Computed values

Formula  Space group  Case  Method  Remark  Result
Ga4Al3P3Sb4  R3m  -  DFT-LDA  -  formation energy from the elements -0.23 eV per atom
AlCl6Os  R-3m  -  PET-OMat-S (machine-learned potential)  not the ground state  second-order elastic constant C11 1.39 GPa; second-order elastic constant C12 0.56 GPa; second-order elastic constant C13 0.75 GPa; second-order elastic constant C33 42.35 GPa; second-order elastic constant C44 0.01 GPa; highest Γ-point phonon frequency of the simulation cell 376.4 cm^-1
Ag2AuZn3  R-3m  -  LAK  -  average DOS within approximately ±0.2 eV of the Fermi level 0.279 states/eV per atom
In2LaO6Sc  R-3  -0.8% [11-20] uniaxial strain  r2SCAN+rVV10  -  energy relative to the unstrained structure 0.547 meV atom⁻¹; uniaxial stress (+ tensile, − compressive) -1.454 GPa
NPtTa3  Pm-3m  -  rVV10  without LO-TO splitting  highest optical phonon frequency at Γ 622 cm^-1
Al3CuNiRh  Amm2  -  DFT (PBEsol)  -  minimum optical phonon frequency ω_min at the Γ point (imaginary modes negative) 111.3 cm^-1
Br6F3Lu2Y  C2/m  +1% [001] uniaxial strain  r2SCAN+D3(BJ)  without LO-TO splitting  highest optical phonon frequency at Γ 521 cm^-1
BeSSeTeZn2  Cm  -  DFT (r2SCAN)  -  static εr 9.5